DFT results

Crystal & Space group & System & Theory & Remark & Vertical emission energy for radiative hole capture at charge state -3 [eV] & Vertical optical ionization energy, hole to the valence band, initial charge state -2 [eV] \\
\hline
monoclinic HfO$_2$ & P2$_1$/c, monoclinic & tin incorporated on the hafnium sublattice next to the hydrogen interstitial, net spin 1 μB at charge -2 and 0 μB at charge -3 & DFT-HSE06 & one charge is never the lowest (negative U); the pair isn't bound at some charges; the host also self-traps holes; such energies were too low in their lab check & 3.13 & 5.56 \\